First-principles data

According to a collision-limit estimate on PBE0-D3(BJ), the gas-phase reaction RuCpCl(CO)2 → RuCp(CO)2 + Cl (remark: not checked against measurements) has a log10 of an upper bound on the high-pressure rate constant in s⁻¹ (200 °C) of -18.2, a log10 of an upper bound on the high-pressure rate constant in s⁻¹ (300 °C) of -12.1 and a log10 of an upper bound on the high-pressure rate constant in s⁻¹ (400 °C) of -7.7.